With binary-encounter-Bethe (BEB) theory on Hartree-Fock orbitals with an ωB97M-V threshold, we obtain for gaseous Pd(OAc) (name: (acetato)palladium) (remark: not checked against measurements; its ionization threshold is unsure; Hartree-Fock's electronic state may differ from DFT's) an electron-impact ionisation rate coefficient for Maxwellian electrons at kT = 2 eV of 2.4e-16 m³/s, an electron-impact ionisation rate coefficient for Maxwellian electrons at kT = 3 eV of 2.1e-15 m³/s, an electron-impact ionisation rate coefficient for Maxwellian electrons at kT = 5 eV of 1.4e-14 m³/s and an electron-impact ionisation rate coefficient for Maxwellian electrons at kT = 10 eV of 7.8e-14 m³/s.

With binary-encounter-Bethe (BEB) theory on Hartree-Fock orbitals with an ωB97M-V threshold, we obtain for gaseous IrOF3 (name: trifluorooxoiridium) (remark: not checked against measurements; Hartree-Fock's electronic state may differ from DFT's) an electron-impact ionisation rate coefficient for Maxwellian electrons at kT = 2 eV of 2.9e-17 m³/s, an electron-impact ionisation rate coefficient for Maxwellian electrons at kT = 3 eV of 3.8e-16 m³/s, an electron-impact ionisation rate coefficient for Maxwellian electrons at kT = 5 eV of 4e-15 m³/s and an electron-impact ionisation rate coefficient for Maxwellian electrons at kT = 10 eV of 3.2e-14 m³/s.